Computed values

HfTiMo2O10 (P-1) by r2SCAN → cell volume per atom 15 Å³ per atom
CoPd4Zn (P4/mmm), at 3 GPa by r2SCAN (remark: doubtful: the cell isn't fully relaxed) → density of states within about 0.2 eV of the Fermi energy 0.649 states/eV per atom, near-E_F spin polarization -55.97 %, highest spin moment of any atom 2.309 Bohr magnetons, orbital magnetic moment of the most magnetic element 0.092 Bohr magnetons
lanthanum yttriate (LaYO3) (Imma, No. 74), +2% biaxial strain in the (100) plane, other dimensions held by PBEsol → m_h* (harmonic average over directions) 1.059 m₀, energy relative to the unstrained structure 12.03 meV per atom, mean in-plane normal stress in the tension-positive convention 6.389 GPa
V2Bi5O12 (C2/m), spins alternating (110) planes by HLE17 → highest spin moment of any atom 1.085 Bohr magnetons
SiCl3 (R-3, No. 148) by optB88-vdW → cell volume per atom 27 Å³ per atom
Ba2CdAs2 (Ibam) by HSE06 → calculated energy band gap 1.3 eV
ordered AlSe0.5S0.5 (P2_1/m, No. 11) by rev-vdW-DF2 → lowest zone-centre optic mode frequency (negative when imaginary) 64.58 cm^-1
uranous-uranic oxide (U3O8) (P-31m, No. 162), +1.8% shear strain between [1-100] and [11-20] by PBEsol → mean distance to the closest neighbouring atom 2.116 Å, d_min(O–first shell) 2.065 Å, largest O–ligand distance in the first coordination shell 2.665 Å
BeSiSb2 (Pmm2, No. 25) by PBEsol → cell volume per atom 24 Å³ per atom
Na2LiCa6N3Se3 (C2/m, No. 12), +3% biaxial strain in the (100) plane by HSE06 → calculated energy band gap 1.7 eV
B2PAs (I-42d, No. 122) by r2SCAN → formation enthalpy -0.3 eV per atom
MgHfN2 (P3m1, No. 156), -1.5% biaxial strain in the (11-20) plane by rMGGAC → calculated E_g (direct) 3.948 eV